Calculated properties

Calculations on SrNiRhP2 in I-4m2 with r²SCAN yield a minimum Ni–P interatomic distance of 2.30 angstrom, a minimum Rh–P interatomic distance of 2.30 angstrom and a minimum Sr–P interatomic distance of 3.25 angstrom.

Calculations on RbLiNpTe$_{3}$ in Cmcm, no. 63 with r²SCAN+rVV10 yield a minimum Li–Te interatomic distance of 2.73 angstrom, a minimum Np–Te interatomic distance of 3.06 angstrom and a minimum Rb–Te interatomic distance of 3.64 angstrom.

With r²SCAN, we obtain for MnPdZnGa in F$\bar{4}$3m, no. 216 a minimum Mn–Ga interatomic distance of 2.65 angstrom, a minimum Mn–Zn interatomic distance of 2.65 angstrom and a minimum Pd–Zn interatomic distance of 2.65 angstrom.

With r²SCAN, we obtain for Hf4C2SbTe in P-6m2 a minimum Hf–C interatomic distance of 2.32 angstrom, a minimum Hf–Te interatomic distance of 2.93 angstrom and a minimum Hf–Sb interatomic distance of 2.97 angstrom.

With r²SCAN, we obtain for La$_{2}$Fe$_{2}$Si$_{2}$N in C2/m, no. 12 a minimum Fe–N interatomic distance of 1.82 angstrom, a minimum Fe–Si interatomic distance of 2.35 angstrom and a minimum La–N interatomic distance of 2.69 angstrom.

Calculations on CeGdH$_{2}$Cl$_{4}$ in P$\bar{6}$m2, no. 187 with r²SCAN+rVV10 yield a minimum Ce–H interatomic distance of 2.24 angstrom, a minimum Gd–H interatomic distance of 2.24 angstrom, a minimum Gd–Cl interatomic distance of 2.83 angstrom and a minimum Ce–Cl interatomic distance of 2.88 angstrom.

With r²SCAN+rVV10, we obtain for Rb$_{3}$CrPu$_{2}$Te$_{6}$ in C2/m, no. 12 a minimum Cr–Te interatomic distance of 2.86 angstrom, a minimum Pu–Te interatomic distance of 3.13 angstrom and a minimum Rb–Te interatomic distance of 3.57 angstrom.

With r²SCAN, we obtain for Li$_{3}$GaRh$_{2}$O$_{6}$ in C2/m, no. 12 a minimum Ga–O interatomic distance of 2.01 angstrom, a minimum Rh–O interatomic distance of 2.05 angstrom and a minimum Li–O interatomic distance of 2.14 angstrom.

Calculations on ScHSe in P$\bar{6}$m2, no. 187 with r²SCAN yield a minimum Sc–H interatomic distance of 2.08 angstrom and a minimum Sc–Se interatomic distance of 2.79 angstrom.

Calculations on Cs2MnF4 in I4/mmm with r²SCAN+U yield a minimum Mn–F interatomic distance of 2.10 angstrom and a minimum Cs–F interatomic distance of 3.07 angstrom.

Calculations on KRhF$_{4}$ in C2/c, no. 15 with r²SCAN yield a minimum Rh–F interatomic distance of 1.96 angstrom and a minimum K–F interatomic distance of 2.60 angstrom.

With r²SCAN, we obtain for BaEuCu$_{2}$P$_{2}$ in P$\bar{3}$m1, no. 164 a minimum Cu–P interatomic distance of 2.37 angstrom, a minimum Eu–P interatomic distance of 3.10 angstrom and a minimum Ba–Cu interatomic distance of 3.35 angstrom.

With r²SCAN, we obtain for MoCr2B4 in Immm a NN B–B separation of 1.77 angstrom, a minimum Cr–B interatomic distance of 2.18 angstrom and a minimum Mo–B interatomic distance of 2.35 angstrom.

Calculations on Mg2Pd3Al in Cmmm with r²SCAN yield a minimum Pd–Al interatomic distance of 2.62 angstrom and a minimum Mg–Pd interatomic distance of 2.66 angstrom.

With r²SCAN, we obtain for Rb$_{2}$Li$_{2}$PdO$_{4}$ in C2/m, no. 12 a minimum Li–O interatomic distance of 1.83 angstrom, a minimum Pd–O interatomic distance of 2.08 angstrom and a minimum Rb–O interatomic distance of 2.81 angstrom.

Calculations on Ca$_{2}$LaAu$_{2}$ in P4/mbm, no. 127 with r²SCAN yield a NN Au–Au separation of 2.93 angstrom, a minimum La–Au interatomic distance of 3.10 angstrom and a minimum Ca–Au interatomic distance of 3.22 angstrom.